{"formula": "27R-carborundum", "sg": "R3m", "case": "-1.6% uniaxial strain along [1-100]", "xc": "DFT (PBEsol)", "electron band mass [m_0]": 0.39, "measured": "unstrained SiC (phase not stated): electron mass = 0.6 m_e"}
{"formula": "CuMn2BiSe4", "sg": "Cm", "case": "-2% uniaxial strain along [010]", "xc": "DFT (PBEsol)", "cell parameter a [Å]": 14.06, "b-axis lattice constant [Å]": 4.037, "c-axis lattice parameter [Å]": 6.708, "density [g/cm^3]": 6.099, "average distance from each atom to its closest neighbor [Å]": 2.451, "smallest first-neighbour distance of copper [Å]": 2.379}